First-principles data

formula; symmetry; case; method; remark; result
ordered MoS1.5Se0.5; P21/m; +0.5% uniaxial strain parallel to [010]; GFN1-xTB (tight binding); doubtful: it relaxed to a cell whose proportions differ from the given one's by over 8%; "directionally averaged hole effective mass (harmonic mean) 1.082 mₑ; strain-induced change in total energy 0.181 meV per atom; axial stress under uniaxial loading (tensile positive) 0.629 GPa"
ordered GaP0.5As0.5; Cm; (100) plane strained biaxially by -3%, remaining dimensions unchanged; GLLB-SC; -; directionally averaged hole effective mass (harmonic mean) 0.219 mₑ
ordered Ba0.5Sr0.5TiO3; P4/mmm; biaxially strained by +1.5% in the (001) plane; DFT-LDA; doubtful; directionally averaged hole effective mass (harmonic mean) 1.090 mₑ
β-cristobalite SiO2; Fd-3m; +2.4% uniaxial strain parallel to [001]; PBE+D3(BJ); doubtful; directionally averaged hole effective mass (harmonic mean) 1.326 mₑ
Li5AgO2S; P4/mmm; -1.5% uniaxial strain along [100]; GGA-PBE; doubtful; directionally averaged hole effective mass (harmonic mean) 1.131 mₑ
WO3; Pm-3m; -3% strain along [110], no Poisson relaxation; r²SCAN; doubtful; directionally averaged hole effective mass (harmonic mean) 1.629 mₑ
PbSrTi2O6; I-42m; -; GGA-PBE; doubtful; directionally averaged hole effective mass (harmonic mean) 1.132 mₑ
Cd2Zn2S3Se; P3m1; -; SCAN; -; directionally averaged hole effective mass (harmonic mean) 0.387 mₑ
ordered Sn0.2Si0.8C; P3m1; +3% uniaxial strain parallel to [1-100]; GGA-PBEsol; -; "directionally averaged hole effective mass (harmonic mean) 0.590 mₑ; strain-induced change in total energy 11.77 meV per atom; axial stress under uniaxial loading (tensile positive) 11.11 GPa"
BaHfTi2O7; Imma; at 4 GPa; GGA-PBEsol; doubtful: the result may have an error that comes from the set-up or the analysis; directionally averaged hole effective mass (harmonic mean) 0.670 mₑ
YAl3O6; C2/m; -; r²SCAN; doubtful; directionally averaged hole effective mass (harmonic mean) 1.791 mₑ
NaLi2F3; P2/m; +1% biaxial strain in the (010) plane; GGA-PBEsol; doubtful; directionally averaged hole effective mass (harmonic mean) 2.622 mₑ